First-principles data

At the rVV10 level, a sheet of ZrPtSe4 (C2/m) (1 layer) shows a formation energy of -0.7 eV/atom.
According to WC, the (100) surface of BeZn₃Se₄ (I-42m) (11.0 Å thick film) (remark: doubtful: it includes the strain energy of another functional's geometry) has a surface energy of 1.2 J/m2.
According to HSE03, In substituting for Si in Ta5B2Si (Fmmm) (1 in 4) has an electronic DOS in a window of about ±0.4 eV centered on the Fermi energy of 0.303 states/eV per atom.
At the PBEsol level, the (11-20) surface of LaNiGa (P6₃/mmc) (8.5 Å thick film) shows a vacuum work function of 3.7 eV.
At the PET-OMat-S (machine-learned potential) level, the (11-20) surface of YZrCu₂Ga₂ (P-6m2) (6.4 Å thick film) shows a surface energy of 1.5 J/m2.
At the HSE06 level, the (110) surface of Nb₅Mo (P4/mmm) (9.2 Å thick film) shows a calculated band gap Eg of 0.0 eV.
At the PBEsol level, Ir incorporated on the Co sublattice (IrCo) (site 1 of 4) in Fe₆Co₄PtNi (P4mm) (doped with 12.5% iridium) shows an electronic DOS in a window of about ±0.4 eV centered on the Fermi energy of 0.987 states/eV per atom, a spin polarization ratio near the Fermi energy of -59.59 %, a total spin magnetic moment of the cell of 48.65 μ_B and a largest atomic spin magnetic moment of 2.910 μ_B.
When undoped ZnTe (phase not stated) is measured, the band gap is 2.26 eV (300 K, direct; zincblende and wurtzite not distinguished). According to r2SCAN, Zr incorporated on the Zn sublattice (ZrZn) in ZnTe (P6₄22) (1 out of 12) (remark: doubtful: the moment doesn't fit the electron count, so bands are partly filled on this k-mesh) has a calculated max. energy gap near EF of 0.535 eV and a calculated electronic gap between occupied and empty levels of 0.000 eV.